First-principles data

SrIr2As2 (I4/mmm) / DFT (r2SCAN) / CIELAB lightness L*: 69 / CIELAB a*: 5 / colour coordinate b*: 3 / CIE 1976 a,b chroma: 6
Gd2AgHg (Fm-3m) / DFT (r2SCAN) / CIELAB lightness L*: 75 / CIELAB a*: -7 / colour coordinate b*: 7 / CIE 1976 a,b chroma: 10